Calculated properties

When a polar o-phase (Pca21) Hf0.5Zr0.5O2 (011) film with 8 layers of metal ions and vacuum on both sides (-3% in-plane biaxial strain, no adsorbates, polar axis along [001], Hf and Zr on alternating planes) is calculated with PBEsol on r2SCAN+rVV10 geometries (remark: not checked against measurements; it may have no barrier to the lower form; only metastable), the E_vac(P+ face) − E_vac(P− face) is -1.20 eV.
We ran LDA on r2SCAN+rVV10 geometries on a polar o-phase (Pca21) ZrO2 (111) film with 5 layers of metal ions and vacuum on both sides (polar along c, peroxide formed by adding 4 O to each face of the 46 Å² cell) (remark: not checked against measurements) and found that its E_vac(P+ face) − E_vac(P− face) is -0.98 eV.
When an isolated HfO2(111) slab of 5 cation planes constructed from the rhombohedral R3 phase (hkl with respect to a = 5.1 Å, b = 5.1 Å, c = 5.1 Å, both surfaces with 4 adsorbed H2O per 44 Å² supercell, surfaces named by the as-cut polarization direction) is calculated with LDA on r2SCAN+rVV10 geometries (remark: not checked against measurements; the film left that phase as it relaxed, and what it became depends on the search; some molecules are loosely bound and turn easily; sensitive to the arrangement of H), the E_vac(P+ face) − E_vac(P− face) is 0.79 eV.